First-principles data

With r2SCAN+rVV10, we obtain for the previously adsorbate-free (110) face of rutile-structure GeO2 loaded with 0.9 HF per square nanometer (1.07 nm² surface cell) (remark: sensitive to the slab's thickness) a mean net atomic charge (Bader) of added F with 1 Ge neighbors of -0.74 e and a r(F-Ge), average bond length for added F atoms bonded to 1 Ge of 1.767 angstrom.
With r2SCAN+rVV10, we obtain for the clean In0.5Ga0.5As(110) surface after uptake of 16.5 Cl atoms/nm² (1.46 nm² surface cell) (remark: a rebuilt layer, which a real surface needn't reach; the alloy is an ordered stand-in) a mean net atomic charge (Bader) of added Cl with 1 Ga neighbors of -0.57 e and a r(Cl-Ga), average bond length for added Cl atoms bonded to 1 Ga of 2.148 angstrom.
With r2SCAN+rVV10, we obtain for rutile SnO2(110) with 3.1 H/nm² adsorbed on the clean surface (1.29 nm² surface cell) (remark: a rebuilt layer, which a real surface needn't reach; electrons probably enter the slab's conduction band, so it's sensitive to the cell and method; sensitive to the slab's thickness) a mean net atomic charge (Bader) of added H with 1 O neighbors of 0.60 e and a r(H-O), average bond length for added H atoms bonded to 1 O of 0.968 angstrom.
With r2SCAN+rVV10, we obtain for initially bare diamond(100), with symmetric dimers (2×1), after adsorbing 11.9 Cl per nm² (1.01 nm² cell) (remark: r2SCAN+rVV10's magnetism here may be an artefact) a mean net atomic charge (Bader) of added Cl with 1 C neighbors of -0.19 e and a r(Cl-C), average bond length for added Cl atoms bonded to 1 C of 1.762 angstrom.
Calculations on Ge(111) terminated with 1 ML Cl (one per top Ge atom) and carrying an extra 3.2 Cl/nm² (1.25 nm² surface cell) with r2SCAN+rVV10 (remark: a rebuilt layer, which a real surface needn't reach) yield a mean net atomic charge (Bader) of added Cl with 1 Ge neighbors of -0.54 e and a r(Cl-Ge), average bond length for added Cl atoms bonded to 1 Ge of 2.169 angstrom.
With r2SCAN+rVV10, we obtain for initially clean Ru(10-10) after adsorption of 8.7 N atoms per nm² (0.92 nm² surface cell) (remark: r2SCAN+rVV10's magnetism here may be an artefact) a mean net atomic charge (Bader) of added N with 3 Ru neighbors of -0.87 e and a r(N-Ru), average bond length for added N atoms bonded to 3 Ru of 1.922 angstrom.
With r2SCAN+rVV10, we obtain for (001)-oriented anatase-phase TiO2 with HF adsorbed on its previously bare surface at an areal density of 3.1 nm⁻² (1.28 nm² surface cell) (remark: a rebuilt layer, which a real surface needn't reach; the starting surface has a lower form) a mean net atomic charge (Bader) of added H with 1 O neighbors of 0.65 e and a r(H-O), average bond length for added H atoms bonded to 1 O of 0.974 angstrom.
With r2SCAN+rVV10, we obtain for the clean HfN(100) surface after uptake of 19.6 F atoms/nm² (0.81 nm² surface cell) (remark: a rebuilt layer, which a real surface needn't reach; the slab may be too thin) a mean net Bader charge on added F coordinated to 2 Hf and lying more than 0.6 Å below at least one of them of -0.80 e and a mean fluorine–hafnium bond length for added fluorine that is 2-fold coordinated by hafnium and sits over 0.6 Å below at least one of those atoms of 2.100 angstrom.
With r2SCAN+rVV10, we obtain for 4H-SiC(0001) with one H on each top Si atom, after adsorbing 6.1 HCl per nm² (0.98 nm² surface cell) (remark: a rebuilt layer, which a real surface needn't reach; on the hexagonally stacked one of this polytype's two terraces) a mean net atomic charge (Bader) of added H with 1 Si neighbors of -0.71 e and a r(H-Si), average bond length for added H atoms bonded to 1 Si of 1.474 angstrom.
With r2SCAN+rVV10, we obtain for the clean ZrN(100) surface after uptake of 2.4 Br atoms/nm² (0.84 nm² surface cell) a mean net atomic charge (Bader) of added Br with 1 Zr neighbors of -0.70 e and a r(Br-Zr), average bond length for added Br atoms bonded to 1 Zr of 2.618 angstrom.
With r2SCAN+rVV10, we obtain for initially clean Ag(111) after adsorption of 4.6 O atoms per nm² (0.86 nm² surface cell) (remark: a rebuilt layer, which a real surface needn't reach) a mean net atomic charge (Bader) of added O with 3 Ag neighbors of -0.90 e and a r(O-Ag), average bond length for added O atoms bonded to 3 Ag of 2.089 angstrom.
With r2SCAN+rVV10, we obtain for Si(111)-(2×2) adatom/rest-atom model + 2.0 HF/nm² (adsorbed on the bare surface) (1.53 nm² surface cell) (remark: a rebuilt layer, which a real surface needn't reach) a mean net atomic charge (Bader) of added H with 1 Si neighbors of -0.66 e and a r(H-Si), average bond length for added H atoms bonded to 1 Si of 1.495 angstrom.